{"compound": "NbVW2", "space_group": "Fm-3m", "method": "HSE06", "formation energy from the elements [eV/atom]": -0.01}
{"compound": "Y3Cu3SiGe2", "space_group": "P-62m", "method": "optPBE-vdW", "formation energy from the elements [eV/atom]": -0.65}
{"compound": "SrAg2GaSi", "space_group": "I4mm", "method": "r2SCAN", "formation energy from the elements [eV/atom]": -0.32}
{"compound": "InAlSe3", "space_group": "Cc", "method": "HSE06", "formation energy from the elements [eV/atom]": -0.82}
{"compound": "RbCo2P2", "space_group": "I4/mmm", "method": "r2SCAN", "formation energy from the elements [eV/atom]": -0.59}
{"compound": "Sr3CaS2O2", "space_group": "P4/mmm", "method": "PBEsol", "formation energy from the elements [eV/atom]": -2.25}
{"compound": "ε-indium monoselenide", "space_group": "P-6m2", "method": "r²SCAN+D3(BJ)", "formation energy from the elements [eV/atom]": -0.67, "experiment": "InSe (phase not stated): formation enthalpy = -118 kJ/mol, or -0.6115 eV/atom (298.15 K)"}
{"compound": "AgCd2TlSe4", "space_group": "I-42m", "method": "OFR2", "formation energy from the elements [eV/atom]": -0.43}
{"compound": "Sn3Ge2Si", "space_group": "I-4m2", "method": "r²SCAN+D3(BJ)", "formation energy from the elements [eV/atom]": 0.07}
{"compound": "SrPdAs", "space_group": "P63/mmc", "method": "PET-OMAD-S (machine-learned potential)", "formation energy from the elements [eV/atom]": -0.95}
{"compound": "silver gallium selenide", "space_group": "P42/m", "method": "WC", "formation energy from the elements [eV/atom]": -0.30, "experiment": "AgGaSe2 (I-42d): formation enthalpy = -239.4 kJ/mol (298 K, EMF)"}
{"compound": "LaSc2Ga3", "space_group": "P4/mmm", "method": "rev-vdW-DF2", "formation energy from the elements [eV/atom]": -0.61}
{"compound": "CSi3Ge4", "space_group": "R3m", "method": "HSE06", "remark": "doubtful: it includes the strain energy of another functional's geometry", "formation energy from the elements [eV/atom]": 0.35}
{"compound": "BaSr3Sb2O", "space_group": "I4mm", "method": "HSE06", "formation energy from the elements [eV/atom]": -1.72}
{"compound": "In3Ga3P4Sb2", "space_group": "P3m1", "method": "PBEsol", "formation energy from the elements [eV/atom]": -0.15}
{"compound": "RbCsAg3AuP2", "space_group": "Cm", "method": "PET-OMat-S (machine-learned potential)", "formation energy from the elements [eV/atom]": -0.28}
{"compound": "Pd4Ni", "space_group": "Immm", "method": "MACE-MPA-0 (machine-learned potential)", "formation energy from the elements [eV/atom]": 0.03}
{"compound": "BaGe2Te3", "space_group": "P-3m1", "method": "r2SCAN", "formation energy from the elements [eV/atom]": -0.59}
{"compound": "Ti3BC3", "space_group": "P4/mmm", "method": "PET-OMAD-S (machine-learned potential)", "formation energy from the elements [eV/atom]": -0.81}
{"compound": "MoNiAl", "space_group": "Imma", "method": "r2SCAN", "formation energy from the elements [eV/atom]": -0.37}
{"compound": "K2NaAuO", "space_group": "P4/mmm", "method": "PBEsol+D3", "formation energy from the elements [eV/atom]": -0.72}
{"compound": "In5GaP5As", "space_group": "Pmm2", "method": "HSE06", "remark": "doubtful: it includes the strain energy of another functional's geometry", "formation energy from the elements [eV/atom]": -0.35}
{"compound": "LaEu3Fe4C4", "space_group": "I4mm", "method": "PBEsol", "formation energy from the elements [eV/atom]": -0.25}
{"compound": "nitratine (NaNO3)", "space_group": "R-3c", "method": "PBEsol+D3(BJ)", "formation energy from the elements [eV/atom]": -1.17, "experiment": "formation enthalpy = -467.9 kJ/mol (298 K)"}